When Bi5InEu2 (I4/mmm, No. 139) is calculated with PET-OMat-S (machine-learned potential) (remark: not the ground state), the ΔH_f is -0.45 eV atom⁻¹.